Simulation summary

r2SCAN with HSE06 band edges predicts that nitrogen incorporated on the oxygen sublattice in monoclinic HfSnSi<sub>2</sub>O<sub>7</sub> (C2) (on the 2b lattice site at 0, 0.63, 0.5) (remark: further charges may be stable) has a (1−/1+) defect level above the top of the valence band of 1.45 eV and a (1−/1+) defect level below the bottom of the conduction band of 2.71 eV. r2SCAN with HSE06 band edges gives interstitial Tb in LiTbSe2 (R-3m) (remark: further charges may be stable; 4f levels left out) a (2+/3+) defect level above the top of the valence band of 2.17 eV, a (2+/3+) defect level below the bottom of the conduction band of 0.14 eV, a (1+/2+) defect level above the top of the valence band of 2.24 eV, a (1+/2+) defect level below the bottom of the conduction band of 0.06 eV, a (0/1+) defect level above the top of the valence band of 2.29 eV and a (0/1+) defect level below the bottom of the conduction band of 0.02 eV. DD-RSH-CAM gives a hydrogen interstitial in trigonal Ba<sub>3</sub>P<sub>6</sub>O<sub>6</sub>N<sub>8</sub> (P-3) a (1−/1+) defect level above the top of the valence band of 3.70 eV and a (1−/1+) defect level below the bottom of the conduction band of 3.74 eV. DD-RSH-CAM gives aluminum incorporated on the zirconium sublattice in scheelite ZrGeO<sub>4</sub> a (1−/3+) defect level above the top of the valence band of 2.15 eV and a (1−/3+) defect level below the bottom of the conduction band of 4.82 eV. HSE06 hybrid DFT predicts that As vacancy in SbAsSe3 (Pnma) has a (3−/1+) defect level above the top of the valence band of 0.53 eV and a (3−/1+) defect level below the bottom of the conduction band of 0.41 eV. DD-RSH-CAM predicts that tin incorporated on the bismuth sublattice in rhombohedral bismuth scandium telluride BiScTe<sub>3</sub> (R3m) has a (1−/0) defect level above the top of the valence band of 0.00 eV and a (1−/0) defect level below the bottom of the conduction band of 1.24 eV. r2SCAN with HSE06 band edges predicts that fluorine incorporated on the sulfur sublattice in tetragonal Y<sub>4</sub>Si<sub>2</sub>O<sub>7</sub>S<sub>3</sub> (I4<sub>1</sub>/amd) (Wyck. 4a, frac. coords. 0 0.75 0.12) has a (0/1+) defect level above the top of the valence band of 3.47 eV and a (0/1+) defect level below the bottom of the conduction band of 0.06 eV. r2SCAN+rVV10 with HSE06 band edges predicts that an arsenic interstitial in chalcopyrite CdSnAs<sub>2</sub> has a (0/1+) defect level above the top of the valence band of 0.27 eV and a (0/1+) defect level below the bottom of the conduction band of 0.00 eV.